Computed values

(101) face of alpha-cristobalite SiO<sub>2</sub> carrying 4.9 hydroxyls per square nanometre as single silanols, C atom (in C8H13HfO; bonded to 3 C and Hf) of the adsorbed product of the step O-H* + Hf(MeCp)2Me(OMe) → O-Hf(MeCp)Me(OMe)* + MeCpH, adsorbed at a surface density of 0.61 × 10¹⁴ per cm² by PBEsol ΔSCF on r²SCAN+rVV10 geometries (remark: not checked against measurements; the product may have lower forms) → core-level C 1s binding-energy shift (relative to C bonded to 3 C and Hf in gaseous Hf(MeCp)2Me(OMe)) 0.33 eV
hydroxylated α-Al<sub>2</sub>O<sub>3</sub>(0001) (15.3 bridging OH/nm²), C atom (in C7H9Ru; bonded to 3 H and C) of the adsorbed product of the step O-H* + Ru(EtCp)2 → O-Ru(EtCp)* + EtCpH, adsorbed at a surface density of 0.73 × 10¹⁴ per cm² by PBEsol ΔSCF on r²SCAN+rVV10 geometries (remark: not checked against measurements; the product may have lower forms) → core-level C 1s binding-energy shift (relative to C bonded to 3 H and C in gaseous Ru(EtCp)2) -1.11 eV